- methylated a-SiO2 representing SiOCH, with surface densities of 2.8 nm⁻² for Si-CH3 and 1.4 nm⁻² for OH, reaction O-H* + Ru(tmm)(CO)3 → O-Ru(CO)3(tmm·H)* (Ru(tmm)(CO)3 = tricarbonyl(trimethylenemethane)ruthenium) at a full inhibitor layer of tris(dimethylamino)(methyl)silane (bound by SiMe(NMe2)3 + H* → SiC5H15N2* + C2H7N; 0.7 per nm²), 1.45 nm² cell, gas at 10 Pa: transition-state theory on ωB97M-V//r²SCAN+rVV10 (remark: not checked against measurements; one patch of a glass that a learned potential made; the product can fall back, so it assumes a further step that takes 1 s; the slab may have a lower form; with estimated vibrations) log10 of the net rate per site in s⁻¹, ignoring competing reactions (150 °C) -17.4, log10 of the net rate per site in s⁻¹, ignoring competing reactions (250 °C) -16.3, log10 of the net rate per site in s⁻¹, ignoring competing reactions (350 °C) -15.9
- bare W(110), reaction AlMe2(OiPr) → AlC4H10O* + CH3* (AlMe2(OiPr) = isopropoxodimethylaluminium) at a full inhibitor layer of butanethiol (bound by BuSH → C4H9* + S* + ½ H2; 2.7 per nm²), less one molecule per cell,, 1.48 nm² cell, gas at 10 Pa: transition-state theory on optB88-vdW//r²SCAN+rVV10 (remark: not checked against measurements; the product can fall back, so it assumes a further step that takes 1 s; with estimated vibrations) log10 of the net rate per site in s⁻¹, ignoring competing reactions (150 °C) -0.2, log10 of the net rate per site in s⁻¹, ignoring competing reactions (250 °C) -0.2, log10 of the net rate per site in s⁻¹, ignoring competing reactions (350 °C) -0.2
- Ru (0001), bare, reaction Ru(tmm)(CO)3 → C7H5O3Ru* + H* (by C-H scission; Ru(tmm)(CO)3 = tricarbonyl(trimethylenemethane)ruthenium) at a full inhibitor layer of methanethiol (bound by MeSH → CH3S* + ½ H2; 6.3 per nm²), 1.57 nm² cell, gas at 10 Pa: transition-state theory on r²SCAN+rVV10 (remark: not checked against measurements; an unconfirmed saddle; assumes that the H is carried off; the inhibitors move aside, over an unknown barrier; with estimated vibrations) log10 of the net rate per site in s⁻¹, ignoring competing reactions (150 °C) -20.2, log10 of the net rate per site in s⁻¹, ignoring competing reactions (250 °C) -16.6, log10 of the net rate per site in s⁻¹, ignoring competing reactions (350 °C) -14.1
- amorphous HfO2 with 6.7 OH per nm², reaction MoCl5 → MoCl4* + Cl* at a full inhibitor layer of ethanol (bound by EtOH + OH* → C2H5O* + H2O; 5.9 per nm²), less one molecule per cell,, 1.19 nm² cell, gas at 10 Pa: transition-state theory on r²SCAN+rVV10 (remark: not checked against measurements; in the adsorbed product the ligand only bridges to the surface; its electronic state is in doubt; one patch of a glass that a learned potential made; other bonds change too; the product can fall back, so it assumes a further step that takes 1 s; with estimated vibrations) log10 of the net rate per site in s⁻¹, ignoring competing reactions (250 °C) -13.1, log10 of the net rate per site in s⁻¹, ignoring competing reactions (400 °C) -10.7, log10 of the net rate per site in s⁻¹, ignoring competing reactions (550 °C) -10.4
- amorphous Si3N4 film surface with NH2 and NH site densities of 4.3 and 4.3 nm⁻², respectively, reaction N-H* + Hf(NMe2)4 → N-Hf(NMe2)3* + HNMe2 (Hf(NMe2)4 = tetrakis(dimethylamido)hafnium) at a full inhibitor layer of acetic acid (bound by AcOH + NH2* → C2H3O2* + NH3; 4.3 per nm²), 1.16 nm² cell, gas at 10 Pa: transition-state theory on r²SCAN+rVV10 (remark: not checked against measurements; its edge-sharing tetrahedra may be unusually reactive; one patch of a glass that a learned potential made; the slab has a lower form; with estimated vibrations) log10 of the net rate per site in s⁻¹, ignoring competing reactions (150 °C) -13.3, log10 of the net rate per site in s⁻¹, ignoring competing reactions (250 °C) -11.9, log10 of the net rate per site in s⁻¹, ignoring competing reactions (350 °C) -11.0
- pristine TiN(100), reaction Hf(NMe2)4 → C8H23HfN4* + H* (by C-H scission, on the surface's metal atoms; Hf(NMe2)4 = tetrakis(dimethylamido)hafnium) at a full inhibitor layer of butanethiol (bound by BuSH → C4H9S* + ½ H2; 5.6 per nm²), less one molecule per cell,, 1.78 nm² cell, gas at 10 Pa: transition-state theory on optB88-vdW//r²SCAN+rVV10 (remark: not checked against measurements; from a constrained structure, not a true saddle; its electronic state is in doubt; the final products' energy is unknown; the reference layer relaxed to a lower form; with estimated vibrations) log10 of the net rate per site in s⁻¹, ignoring competing reactions (150 °C) -37.8, log10 of the net rate per site in s⁻¹, ignoring competing reactions (250 °C) -32.1, log10 of the net rate per site in s⁻¹, ignoring competing reactions (350 °C) -28.1
- amorphous Al2O3 with 7.2×10¹⁴ OH/cm², reaction O-H* + Mo(NtBu)2(NMe2)2 → O-Mo(NtBu)(NHtBu)(NMe2)2* (Mo(NtBu)2(NMe2)2 = bis(tert-butylimido)bis(dimethylamido)molybdenum), 2.22 nm² cell, gas at 10 Pa: transition-state theory on optB88-vdW//r²SCAN+rVV10 (remark: r2SCAN+rVV10 missed its lab check on sticking probabilities; a lower path may exist; a proton moves first, over the path's highest saddle; includes a surface proton's move; one patch of a glass that a learned potential made; the product can fall back, so it assumes a further step that takes 1 s; the product is barely a minimum; the slab has a lower form) log10 of the net rate per site in s⁻¹, ignoring competing reactions (150 °C) -0.4, log10 of the net rate per site in s⁻¹, ignoring competing reactions (250 °C) -4.2, log10 of the net rate per site in s⁻¹, ignoring competing reactions (350 °C) -6.8, log10 of the net rate per site in s⁻¹, ignoring competing reactions (450 °C) -8.7
- hydroxylated (-111) surface of monoclinic ZrO2, with 4.5 bridging OH groups per nm², reaction O-H* + Ru(tmm)(CO)3 → O-Ru(CO)3(tmm·H)* (Ru(tmm)(CO)3 = tricarbonyl(trimethylenemethane)ruthenium) at a full inhibitor layer of butylphosphonic acid (bound by BuPO3H2 + OH* → PC4H10O3* + H2O; 4.5 per nm²), 1.33 nm² cell, gas at 10 Pa: transition-state theory on HSE06-D3(BJ)//r²SCAN+rVV10 (remark: not checked against measurements; a structure isn't fully relaxed; from a constrained structure, not a true saddle; other bonds change too; the final products' energy is unknown; the reference layer relaxed to a lower form; with estimated vibrations) log10 of the net rate per site in s⁻¹, ignoring competing reactions (150 °C) -80.7, log10 of the net rate per site in s⁻¹, ignoring competing reactions (250 °C) -65.3, log10 of the net rate per site in s⁻¹, ignoring competing reactions (350 °C) -54.9